DFT results

Compound  Space group  System  Method  Remark  Result
HgZn3S2Se2  P3m1, No. 156  neutral vacant mercury site (Va_Hg) (next to 4 Se), simulation box of 48 atoms  DFT-PBEsol  doubtful  net spin moment of the cell 0.256 μB; largest spin moment on one atom 0.046 μB
KCrS2O8  P-3  V substituting for S, 1 in 6  DFT-r2SCAN  -  net spin moment of the cell 8 μB; largest spin moment on one atom 2.257 μB
SbTe  P-3m1  Mn substituting for Sb (site 1 of 3), 1 in 18  DFT (LDA)  doubtful: the moment doesn't fit the electron count, so bands are partly filled on this k-mesh  net spin moment of the cell 4.222 μB; largest spin moment on one atom 4.437 μB
alpha-SrSiO3  -  germanium-on-oxygen substitution (Ge_O) (site 4 of 5), 1/18 substitution  DFT-PBEsol  -  net spin moment of the cell 2 μB; largest spin moment on one atom 0.517 μB
RuAl2  I4/mmm, No. 139  nickel-on-aluminum substitution (Ni_Al), 1/18 substitution  DFT-PBEsol  doubtful  net spin moment of the cell 0.106 μB; largest spin moment on one atom 0.047 μB
Ba2LaRuO6  R-3, No. 148  titanium-on-barium substitution (Ti_Ba), 1/8 substitution  PBEsol+U  not the ground state  net spin moment of the cell 10 μB; largest spin moment on one atom 1.679 μB
TaCoSi  F-43m, No. 216  molybdenum-on-tantalum substitution (Mo_Ta), 1/8 substitution  DFT-r2SCAN  doubtful: the moment doesn't fit the electron count, so bands are partly filled on this k-mesh  net spin moment of the cell 0.555 μB; largest spin moment on one atom 0.081 μB
KYGeS4  P2_1, No. 4  phosphorus-on-sulfur substitution (P_S) (site 3 of 4), 1/16 substitution  DFT (LDA)  -  net spin moment of the cell 1 μB; largest spin moment on one atom 0.251 μB
Sr2H2BrI  P4mm, No. 99  sulfur-on-bromine substitution (S_Br), 1/4 substitution  AM05  -  net spin moment of the cell 0.999 μB; largest spin moment on one atom 0.548 μB
BaCaHf2O6  Imm2  N substituting for O (site 2 of 3), 1 in 18  DFT-PBEsol  -  net spin moment of the cell 1 μB; largest spin moment on one atom 0.634 μB
InAlSe3  Cc, No. 9  germanium-on-indium substitution (Ge_In), 1/6 substitution  rVV10  doubtful  net spin moment of the cell 0.420 μB; largest spin moment on one atom 0.059 μB
WAlO4  C2/m, No. 12  rhenium-on-aluminum substitution (Re_Al), 1/8 substitution  DFT-PBEsol  doubtful: the moment doesn't fit the electron count, so bands are partly filled on this k-mesh  net spin moment of the cell 2.235 μB; largest spin moment on one atom 1.288 μB
Na2Ga2GeS6  Fdd2  neutral Ga vacancy, 44-atom cell  DFT-PBEsol  -  net spin moment of the cell 1 μB; largest spin moment on one atom 0.333 μB
MgZnGe3O8  Cm, No. 8  neutral vacant germanium site (Va_Ge) (site 1 of 2), simulation box of 26 atoms  DFT-r2SCAN  -  net spin moment of the cell 4 μB; largest spin moment on one atom 0.644 μB
Sr3CaF8  I4/mmm  Ag substituting for Ca, 1 in 4  r2SCAN+D4  -  net spin moment of the cell 1 μB; largest spin moment on one atom 0.586 μB
Ba3NiO4  R-3c, No. 167  rubidium-on-barium substitution (Rb_Ba), 1/12 substitution  DFT-r2SCAN  -  net spin moment of the cell 9 μB; largest spin moment on one atom 1.517 μB
ScInMn2O6  R3, No. 146  germanium-on-indium substitution (Ge_In), 1/4 substitution  r2SCAN+rVV10  -  net spin moment of the cell 33 μB; largest spin moment on one atom 4.154 μB
α-PbO  P4/nmm  Ag substituting for Pb, 12.5% Ag  PBEsol+SOC  -  net spin moment of the cell 0.993 μB; largest spin moment on one atom 0.368 μB; largest orbital moment on one atom, in size 0.107 μB
CsLaTe2  R3m, No. 160  bismuth-on-tellurium substitution (Bi_Te) (site 1 of 2), 1/14 substitution  DFT-r2SCAN  -  net spin moment of the cell 1 μB; largest spin moment on one atom 0.482 μB
LiFeMoO4Cl  P21/m  Ga substituting for Fe, 1 in 4  EV93  -  net spin moment of the cell 11 μB; largest spin moment on one atom 3.458 μB
RbAgO2  Pmmm, No. 47  fluorine-on-oxygen substitution (F_O), 1/16 substitution  optB86b-vdW  -  net spin moment of the cell 1 μB; largest spin moment on one atom 0.177 μB
chalcopyrite ZnSnAs2  -  niobium-on-tin substitution (Nb_Sn), 1/8 substitution  WC  -  net spin moment of the cell 0.926 μB; largest spin moment on one atom 0.711 μB
RbSO2H  C2/m, No. 12  neutral vacant rubidium site (Va_Rb) (5-fold site), simulation box of 40 atoms  DFT (LDA)  -  net spin moment of the cell 0.958 μB; largest spin moment on one atom 0.354 μB
Ca4N2Se  Cmcm, No. 63  bromine-on-selenium substitution (Br_Se), 1/4 substitution  DFT-r2SCAN  -  net spin moment of the cell 0.928 μB; largest spin moment on one atom 0.079 μB